Simulation summary

Formula	System	Functional	Remark	PKa at 25 °C
formation of the [Pd(SO4)(OH)(H2O)2]⁻ anion by H⁺ release from aqueous [Pd(SO4)(H2O)3]	ligand, in any protonation state: sulfate	r2SCAN-D4/SMD//B3LYP-D4 with no outer waters and a literature proton hydration energy	the same calculation in ωB97M-V/SMD missed its lab check; the method's mean absolute error on like measurements is 4.0 log units	2.9